Simulation summary

PET-MAD-S 1.6 (machine-learned potential) predicts that Fr₃Cs₃H₂Br₄ (C2/m) (remark: without LO-TO splitting) has a highest optical phonon frequency at Γ of 475 cm⁻¹.
r2SCAN meta-GGA gives SrIn2I4 (C2/m) a theoretical Eg^dir of 2.788 eV.
r2SCAN+rVV10 gives ScLaNi₄ (F4̄3m) a theoretical band-gap energy of 0.00 eV.
r2SCAN+D3(BJ) predicts that Cu₂VS₄ (P4̄2m) (+2.4% (001) biaxial strain) (remark: without LO-TO splitting) has a highest optical phonon frequency at Γ of 462 cm⁻¹.
r2SCAN meta-GGA gives RbIn2ClBr2 (I4/mmm) an average ε∞ of 4.374 and a long-wavelength index of refraction (isotropic average) of 2.091.
SCAN predicts that Pb₂SnSTe₂ (P3̄m1) (remark: doubtful: it includes the strain energy of another functional's geometry) has a formation energy from the elements of -0.40 eV/atom.
HISS gives Ga3AlSbP3 (Pm) a V/N of 22.0 Å^3/atom.
DFT (PBEsol) gives RbHgScF₆ (P312) (under uniaxial strain of +2.4% in the [112̄0] direction) (remark: without LO-TO splitting) a highest optical phonon frequency at Γ of 469 cm⁻¹.
r2SCAN meta-GGA predicts that Rb₂Na₄Ag₂SO₃ (Pm) has an electron effective mass m* of 0.70 m0.
r2SCAN meta-GGA gives D0a TiCu₃ a lattice parameter along the a axis of 4.270 Å, a cell length b of 5.383 Å, a cell length c of 4.384 Å, a theoretical density of 7.859 g/cm3, an average nearest-neighbour interatomic distance of 2.517 Å and a minimum first-shell distance around Ti of 2.557 Å.
DFT (PBEsol) gives Cd2YSnN (P4/mmm) a softest optical mode frequency at q = 0 (negative if unstable) of -33.16 cm⁻¹.
DFT-LDA predicts that Sc₄Ga₅Si₃ (Cm) has a V/N of 16.7 Å^3/atom.
PET-MAD-S 1.6+D3(BJ) (machine-learned potential) predicts that Ba₂SSe (P4/mmm) has a lattice thermal conductivity (κxx + κyy + κzz)/3 at 300 K of 6.722 W m⁻¹ K⁻¹, a phonon thermal conductivity perpendicular to the c-axis at 300 K of 6.772 W m⁻¹ K⁻¹, a c-axis lattice thermal conductivity at 300 K of 6.620 W m⁻¹ K⁻¹ and an average lattice thermal conductivity of the isotopically pure crystal at 300 K of 6.783 W m⁻¹ K⁻¹.
DFT-LDA predicts that O1-NiO2 (P-3m1) (+1.5% uniaxial strain along [1-100]) has a strain energy of 2.066 meV per atom and a uniaxial tensile stress (negative in compression) of 5.035 GPa.
r2SCAN meta-GGA predicts that ZnTe (zinc telluride) (shear strain of +3% between the [001] and [110] directions) has a theoretical Eg^dir of 1.690 eV. When unstrained ZnTe (F-43m) is measured, the band gap is 2.26 eV (bulk).
rVV10 predicts that NiIn2S4 (C2/m) has a theoretical density of 4.295 g/cm3, an average nearest-neighbour interatomic distance of 2.477 Å, a lattice parameter along the a axis of 6.672 Å, a cell length b of 3.849 Å, a cell length c of 12.54 Å and a lattice angle β of the conventional cell of 90.19 °. In experiments on NiIn2S4 (spinel, Fd-3m), the density is 4.794 g/cm³ (X-ray density).
DFT (PBEsol) predicts that AgCuAl₂ (Pmm2) (constrained to the AgCuZn₂ lattice) has a density of electronic states g(E) within roughly 0.2 eV on either side of the Fermi level of 0.200 states/eV per atom, an avg. Fermi velocity vF of 7.630 10⁵ m/s, a polarization-averaged intraband plasma energy of 5.546 eV and a mean ρ0 × λ over crystal directions of 16.00 10⁻¹⁶ Ω m².
PET-OMat-S (machine-learned potential) predicts that Mo2N (P-31m) (on the lattice of V2N) has a softest optical mode frequency at q = 0 (negative if unstable) of 144.7 cm⁻¹.
HSEsol gives BaPt₂Ga₂ (I4/mmm) a density of electronic states g(E) within roughly 0.2 eV on either side of the Fermi level of 0.445 states/eV per atom.
HSE06 hybrid DFT predicts that Ga₃B₄P₇ (R3m) has a theoretical Eg^dir of 1.787 eV.
DFT (PBEsol) gives Ta₄Cr₃ (P6/mmm) a density of electronic states g(E) within roughly 0.2 eV on either side of the Fermi level of 0.778 states/eV per atom, a polycrystalline shear modulus in the Voigt-Reuss-Hill approximation of 83.95 GPa, a Young's modulus (Voigt–Reuss–Hill average) of 225.0 GPa, a C11 of 357.4 GPa, a C12 of 205.4 GPa and a C13 of 148.2 GPa.
HSE06 hybrid DFT gives CsLi₃Cl₄ (Cmmm) a V/N of 23.8 Å^3/atom.
HSE06 hybrid DFT gives TaW₇ (P4/mmm) a C44 of 135.4 GPa, an isotropic Poisson ratio (VRH) of 0.292, a polycrystalline longitudinal sound velocity of 5.219 km/s, a transverse wave speed cT in a polycrystalline solid of 2.830 km/s and a Debye characteristic temperature from elastic data of 372.8 K.
HSE06 hybrid DFT predicts that Y₂ZnFe₃ (R3̄m) (remark: doubtful; without LO-TO splitting) has a highest optical phonon frequency at Γ of 221 cm⁻¹.